Q: What does r²SCAN ΔSCF give for an O atom (neighbours Zn at 1.92 Å (which has 4 O), Zn at 1.97 Å (6 O), In at 2.12 Å (5 O), Ga at 2.17 Å (6 O); 2.95 Å from the defect) at an O vacancy (charge 0; the missing O was bonded to 1 In, 1 Ga and 2 Zn; nearest metals Zn at 1.8 Å, Ga at 2.1 Å, In at 2.5 Å, Zn at 2.6 Å and Zn at 2.9 Å) in amorphous In-Ga-Zn oxide (In:Ga:Zn = 1:1:2) (remark: not checked against measurements; a learned potential made the glass)?
A: The core-level O 1s binding-energy shift (relative to its element's mean in the defect-free film) is -0.40 eV.

Q: What does RPBE//rev-vdW-DF2 give for the reaction CHC* → CH* + C* on Ir(111)?
A: The activation barrier from the adsorbed reactant is 0.76 eV.